Simulation summary

1. gaseous BiCl2: PBE0-D3(BJ) Bi-Cl distance (centre to ligand) 2.427 Å, intrinsic atomic orbital charge on the central Bi 0.76 e, Bader charge on the central Bi 1.06 e
2. gaseous BiCl2⁻, triplet, anion of: bismuth dichloride: ωB97X-D3(BJ) Bi-Cl distance (center to ligand) 2.685 Å, Cl-Bi-Cl angle 180 degrees